DFT results

* monoclinic ordered In0.5Al0.5Se(010) surface in Cc, No. 9, 13.0 Å thick film: hybrid DFT (HSE06) conduction band minimum below the vacuum level 3.57 eV
* hexagonal ordered Sc2CS0.5Se0.5(11-20) surface in P-6m2, No. 187, 3.4 Å thick film: r2SCAN+SOC conduction band minimum below the vacuum level 2.79 eV
* tetragonal AlHg2AgSe4(100) surface in I-42m, No. 121, 12.0 Å thick film: hybrid DFT (HSE06) conduction band minimum below the vacuum level 4.76 eV
* monoclinic RhPoBr in C2/m, No. 12, sheet, thickness of 3 layers: r2SCAN+rVV10 conduction band minimum below the vacuum level 4.13 eV
* monoclinic ordered InP0.5As0.5(010) surface in Cm, No. 8, 4.2 Å thick film: DFT-PBEsol conduction band minimum below the vacuum level 3.64 eV
* SbAsO3, v_Sb^{0} in a sheet, 30-site supercell: HISS (remark: doubtful) conduction band minimum below the vacuum level 5.25 eV
* monoclinic AsSeCl in C2/m, No. 12, sheet, thickness of 3 layers: rVV10 conduction band minimum below the vacuum level 5.04 eV
* tetragonal PtFr2H2(100) surface in I4/mmm, No. 139, 4.4 Å thick film: MS-PBEl conduction band minimum below the vacuum level 0.87 eV
* rhombohedral ZnCaPH(11-20) surface in R-3m, No. 166, 9.9 Å thick film: hybrid DFT (HSE06) conduction band minimum below the vacuum level 2.59 eV
* cubic FeCaBa2O6(110) surface in Fm-3m, No. 225, 5.8 Å thick film: HSE12s (remark: doubtful: this k-mesh is coarse for a metal) conduction band minimum below the vacuum level 3.77 eV
* orthorhombic ordered MoS1.5Te0.5 in Pmc2_1, No. 26, sheet, 1L: rVV10 (remark: doubtful) conduction band minimum below the vacuum level 4.80 eV
* Ga3NP2 in I-4m2, (100) surface, 7.3 Å film: SCAN+rVV10 conduction band minimum below the vacuum level 4.55 eV
* Rb2O in R-3m, (11-20) surface, 8.3 Å film: hybrid DFT (HSE06) conduction band minimum below the vacuum level 1.16 eV
* orthorhombic AlYN2(010) surface in Pna2_1, No. 33, 10.5 Å thick film: sX-LDA conduction band minimum below the vacuum level 1.94 eV
* monoclinic Na2CN2(010) surface in C2/m, No. 12, 4.9 Å thick film: DFT-PBEsol conduction band minimum below the vacuum level 1.53 eV
* MgMn2O8, sheet: mTASK conduction band minimum below the vacuum level 6.38 eV
* monoclinic Sn3Ge4(001) surface in C2/m, No. 12, H-terminated 12.8 Å slab: DFT-PBEsol conduction band minimum below the vacuum level 4.03 eV
* orthorhombic Cd2BeSeTe2(010) surface in Imm2, No. 44, 4.3 Å thick film: TASK conduction band minimum below the vacuum level 2.00 eV
* monoclinic HgPb2O2Cl2(110) surface in C2/m, No. 12, 3.7 Å thick film: SCAN+rVV10 conduction band minimum below the vacuum level 2.58 eV
* TiSnS3Se in Cm, sheet, 1 layer: GAM (remark: doubtful) conduction band minimum below the vacuum level 6.16 eV
* monoclinic Sn3HfS5Se3 in Pm, No. 6, sheet, thickness of 2 layers: r2SCAN+D3(BJ) (remark: doubtful) conduction band minimum below the vacuum level 5.68 eV
* tetragonal SnAgBaNaSe4(100) surface in I-4, No. 82, 7.4 Å thick film: DFT (r2SCAN) conduction band minimum below the vacuum level 3.62 eV
* AuCsTe, (001) film, thickness ≈ 14 Å, Na substituted for the outermost Cs: DFT (r2SCAN) conduction band minimum below the vacuum level 3.32 eV
* rhombohedral CuScO2(11-20) surface, 8.0 Å thick film: DFT-PBEsol conduction band minimum below the vacuum level 1.99 eV
* Al2InP2As, (100) film, film thickness ~8 Å, plane indexed on the ordered lattice: TM conduction band minimum below the vacuum level 4.22 eV
* orthorhombic ordered In0.5Ga0.5Se in Imm2, No. 44, sheet, 1L: r2SCAN+D3(BJ) conduction band minimum below the vacuum level 3.96 eV
* orthorhombic ordered PbSe0.5Te0.5(100) surface in Pmn2_1, No. 31, 6.8 Å thick film: WC conduction band minimum below the vacuum level 4.05 eV
* orthorhombic SnPb5Se6 in Amm2, No. 38, sheet, 1L: rSCAN (remark: doubtful) conduction band minimum below the vacuum level 2.94 eV
* tetragonal MgLiFrTe2(100) surface in I-4m2, No. 119, 13.9 Å thick film: DFT (r2SCAN) conduction band minimum below the vacuum level 2.49 eV
* monoclinic Zn6S5Se(100) surface in C2, No. 5, 11.5 Å thick film: HSE12 conduction band minimum below the vacuum level 3.19 eV
* In2Ga2N3As in R3m, (11-20) surface, 8.9 Å film: mBEEF conduction band minimum below the vacuum level 4.76 eV
* orthorhombic SrI2(010) surface in Pbca, No. 61, 22.7 Å thick film: r2SCAN+D3(BJ)-ATM conduction band minimum below the vacuum level 2.50 eV